DFT results

monoclinic HfO2 (-111) twin boundary, Zr on Hf site (charge 0, one solute atom per 1.32 nm²) was studied in DFT (PBEsol) (remark: not checked against measurements), where its segregation energy from a substitutional site in bulk HfO2 (negative if bound) (most stable site) equals -0.08 eV.